crystal	symmetry	case	method	average Ni 2p3/2 screening shift [eV]
NiCuAu2	P4/mmm, #123	element: Ni	r²SCAN	-0.42
La4NiN4	I4/mmm	element: Ni	r²SCAN	-0.04
Ta2Co2NiGe	Cmcm, #63	element: Ni	r²SCAN	-0.28
LiNi2P2	I4/mmm	element: Ni	r²SCAN	-0.19